Calculations on LuScSe2O6F2 (space group Pm) with r²SCAN yield a lowest Γ-point phonon frequency excluding acoustic modes (imaginary reported as negative) of 54.01 cm^-1, a mean high-frequency relative permittivity of 3.082 and a direction-averaged n(0) of 1.756.

With r²SCAN, we obtain for HfZrGe2O8 (space group I-4m2, tetragonal) a mean high-frequency relative permittivity of 4.081, a direction-averaged n(0) of 2.020 and an optical birefringence (extraordinary minus ordinary) of 0.098.

Calculations on TaRu2Cu (space group Fm-3m, cubic) with PET-OMAD-S (machine-learned potential) yield a formation energy of -0.09 eV per atom.

With AM05, we obtain for Ba4SbAs3O14 (space group C2/m, monoclinic) (remark: doubtful: it includes the strain energy of another functional's geometry) an excess enthalpy over a mechanical mixture of Imma Ba2Sb2O7 and Imma Ba2As2O7 of -12.80 meV atom⁻¹.

Calculations on Cs2Li4PSb (space group Pmm2, orthorhombic) with MACE-MPA-0 (machine-learned potential) yield a lowest Γ-point phonon frequency excluding acoustic modes (imaginary reported as negative) of 24.39 cm^-1.

Calculations on Rb4SiCN4 (space group C2/m) with GGA-PBEsol yield a lowest Γ-point phonon frequency excluding acoustic modes (imaginary reported as negative) of 47.88 cm^-1.

With GGA-PBEsol, we obtain for Pb3Ge5 (space group Amm2, orthorhombic) a lowest Γ-point phonon frequency excluding acoustic modes (imaginary reported as negative) of 18.32 cm^-1.

With GGA-PBEsol, we obtain for Ti2Pt3 (space group C2/m) a V/N of 15.1 Å³/atom.

Calculations on Ca6MgCd3In2 (space group I4mm, tetragonal) with HSE03 yield a V/N of 29.2 Å³/atom.

With r²SCAN, we obtain for CeIr (space group P6_3/mmc, hexagonal) (remark: without LO-TO splitting) a highest Γ-point phonon frequency of 170 cm^-1.

With HISS, we obtain for Pt3Ag (space group I4/mmm, tetragonal) a density of electronic states g(E) within roughly 0.2 eV on either side of the Fermi level of 0.840 states/eV per atom and an average electron speed at the Fermi level of 4.070 10⁵ m/s.

Calculations on SrMg5As4 (space group P-3m1, trigonal) with PET-OMat-S+D3(BJ) (machine-learned potential) yield a stiffness matrix element C44 of 36.50 GPa, a polycrystalline Poisson's ratio ν (Hill average) of 0.255, a polycrystalline longitudinal elastic wave velocity v_l of 5.091 km s⁻¹, a shear sound speed (polycrystalline) of 2.918 km s⁻¹ and a Debye temperature (elastic) of 342.4 K.

Calculations on Co3NiTe8 (space group R-3) with PET-OMat-S (machine-learned potential) yield an incompressibility of 83 GPa.

With r²SCAN, we obtain for GeSi10C (space group P3m1, trigonal) an a of 3.751 angstrom, a c of 18.45 angstrom, a crystal density of 2.699 g/cc and a mean nearest-neighbor separation of 2.247 angstrom.

With optB88-vdW, we obtain for NbMnFe (space group Imma, orthorhombic) (remark: doubtful: it includes the strain energy of another functional's geometry) a formation energy of -0.18 eV per atom.

With HSE, we obtain for Na2AsF5 (space group I4mm, tetragonal) a computed E_g (direct) of 6.807 eV.

With r²SCAN, we obtain for WMo2 (space group Cmme) (on the lattice of NbMo2) a density of electronic states g(E) within roughly 0.2 eV on either side of the Fermi level of 0.534 states/eV per atom, a direction-averaged Drude plasma frequency of 7.392 eV and a ρ_0λ averaged over transport directions of 7.922 10⁻¹⁶ Ω m².

With DFT-LDA, we obtain for Cs2Na2ZrS3Se (space group P1) a computed electronic band gap of 2.66 eV.

Calculations on SnHfGe2O7 (space group C2) with optPBE-vdW yield a formation energy of -2.25 eV per atom.

With GGA-PBEsol, we obtain for LaTi2Pd2 (space group Fmmm, orthorhombic) (remark: doubtful: it relaxed to a cell whose proportions differ from the given one's by over 8%) a V/N of 20.2 Å³/atom.

Calculations on In5GaSe3S3 (space group P3m1, trigonal) (+1.5% isotropic strain within the (0001) plane) with rMGGAC yield a computed electronic band gap of 1.41 eV.

Calculations on K3MgCuBiO6 (space group C2, monoclinic) with r²SCAN yield a magnetization M of 0.08 Bohr magnetons per atom.

Calculations on MgY4Ga3 (space group P4/mmm, tetragonal) with GGA-PBEsol yield a room-temperature resistivity of 38.2 micro-ohm cm.

With HSE06+BSE, we obtain for Mg4Si3GeN8 (space group P1, triclinic) (uniaxial strain ε = +1.2% along [010]) a refractive index at 589 nm including excitonic effects of 2.206.